Simulation summary

r²SCAN run on TaNbAl2 [P4/mmm], W incorporated on the Ta sublattice (W_{Ta}), 1 in 8 finished: substitution energy E_sub = 0.7 eV
DFT-LDA run on V5As3 [C2/c], Si incorporated on the As sublattice (Si_{As}) (next to 2 As and 8 V), 1 in 12 (remark: doubtful: it includes the strain energy of another functional's geometry) finished: substitution energy E_sub = -1.0 eV
GGA-PBEsol run on Ga4Al2N3As3 [R3] finished: V/N = 16 Å³/atom
r²SCAN run on MgFeIr2 [Fm-3m] finished: frequency of the lowest Γ-point optical mode (negative values denote imaginary frequencies) = 148.0 cm-1
r²SCAN run on Ru2Rh2Co3 (11-20) surface [R3m], 6.5 Å film (remark: doubtful) finished: DOS within ~0.2 eV of EF = 0.995 states/eV per atom, spin polarization near EF = -33.54 %, maximum site-projected spin moment = 2.200 Bohr magnetons
GGA-PBEsol run on NiAs-type aluminium phosphide [P6_3/mmc], Si incorporated on the P sublattice (Si_{P}), 2.78% Si finished: DOS within ~0.4 eV of EF = 0.209 states/eV per atom
sX-LDA run on SnZnSeTe [P63mc], sheet, 2 layers finished: computed Eg (direct) = 1.389 eV
r2SCAN+SOC run on Rh2Pt3 [I4/mmm], neutral Pt vacancy (V_{Pt}) (next to 4 Pt and 8 Rh), 45-atom cell finished: DOS within ~0.4 eV of EF = 1.419 states/eV per atom
r2SCAN+D3(BJ)-ATM run on Zn2Sn2P3Sb [C2], Se substituting for Sb, 1 in 4 (remark: doubtful: it includes the strain energy of another functional's geometry) finished: substitution energy E_sub = -0.2 eV
HSE run on Ti2In2N (11-20) surface [R-3m], 9.4 Å film finished: computed Eg = 0.0 eV
HSE run on Ir2Sn3 (110) surface [C2/c], 10.3 Å film finished: DOS within ~0.2 eV of EF = 0.365 states/eV per atom
r²SCAN run on Cd3S2Te (10-10) surface [P6_3mc], 3.7 Å film finished: surface formation energy = 0.3 J m⁻²
PET-OMAD-S (machine-learned potential) run on Cs2TcBr4I2 [I4/mmm] finished: c44 = 10.49 GPa, isotropic Poisson ratio (VRH) = 0.301, polycrystalline longitudinal elastic wave velocity vl = 2.087 km s⁻¹, isotropic aggregate VS = 1.113 km s⁻¹, Debye characteristic temperature from elastic data = 114.5 K
r²SCAN run on PdAl4Si [R-3m] (remark: doubtful) finished: DOS within ~0.4 eV of EF = 0.318 states/eV per atom
HSEsol run on In2GeSTe2 [I4mm], (110) surface, 11.8 Å film finished: computed Eg = 0.0 eV
GGA-PBEsol run on Cd2SSe [Pmm2], In incorporated on the Cd sublattice (In_{Cd}) (site 5 of 6), 1 in 16 finished: computed maximum gap around the Fermi energy = 0.480 eV, computed E_LUMO − E_HOMO = 0.000 eV
HSE run on Mg2Pt3Al [Cmmm], (010) surface, 12.3 Å film finished: E_vac − EF = 4.5 eV
WC run on Ta3Nb4 (110) surface [I4/mmm], 11.6 Å film finished: E_vac − EF = 4.3 eV
GGA-PBEsol run on MgVF6 [R-3], O incorporated on the F sublattice (O_{F}), 1 in 24 (remark: doubtful: the cells may differ in a second way, such as a distortion that only some of them made, so their differences needn't come from the stated change) finished: DOS within ~0.4 eV of EF = 0.446 states/eV per atom
r²SCAN run on Pt3Ni [I4/mmm] finished: DOS within ~0.2 eV of EF = 1.268 states/eV per atom, ⟨vF⟩ = 3.155 10⁵ m/s, spin polarization near EF = -40.40 %, maximum site-projected spin moment = 0.922 Bohr magnetons
r²SCAN run on Sc2PdAg [P4/mmm] finished: a = 3.351 angstrom, lattice parameter c = 6.733 angstrom, ρ = 6.682 g/cm3, mean nearest-neighbour distance = 2.883 angstrom, shortest nearest-neighbor distance = 2.858 angstrom
HSE run on Mg3Zn4O7 [Imm2] finished: computed maximum gap around the Fermi energy = 3.354 eV, computed E_LUMO − E_HOMO = 3.354 eV
GGA-PBEsol run on Zr6RuPt2Si6 [Immm] finished: formation energy = -1.1 eV atom⁻¹
GGA-PBEsol run on LaRu2Zn2C [P4/mmm] finished: DOS within ~0.4 eV of EF = 0.486 states/eV per atom